Simulation summary

GAM gives Bi2MgK2Rb2 (space group R-3m) (remark: doubtful: the gap is so narrow that the bands may be crossed or inverted) a computed minimum direct band gap of 0.211 eV.
GGA-PBEsol gives La3CeCu2O8 (space group Amm2) (at 2 GPa) (remark: doubtful: the average over energy may be far from the value at the Fermi level itself, and can even change the other way) a D(E) averaged from about 0.4 eV below to about 0.4 eV above E_F of 0.799 states/eV per atom.